First-principles data

We ran r2SCAN with independent particles and G0W0's gap, at long wavelengths on YBa<sub>3</sub>Sb<sub>2</sub>O<sub>9</sub> [Immm] (gap: G0W0, wavelength: 285, thickness: 500) and found that its long-wavelength refractive index (IPA) is 2.02 and its independent-particle birefringence Δn in the long-wavelength limit is 0.015.

We ran DFT (r2SCAN) on PbIn<sub>2</sub>TlBa [I-4m2] and found that its highest zone-centre vibrational wavenumber excluding the longitudinal-optical (LO) shift is 158 1/cm, its lowest optical phonon frequency is 35 1/cm and its frequency ω for in-phase motion of barium and its periodic copies is 49 1/cm.

We ran r2SCAN+rVV10 on Al(SCN)Cl2 [Pm] and found that its formation energy per atom is -0.83 eV atom⁻¹.

We ran r2SCAN+rVV10 on lithium tetrasilicate (Li<sub>2</sub>Si<sub>4</sub>O<sub>9</sub>) [R-3] and found that its formation energy per atom is -2.90 eV atom⁻¹.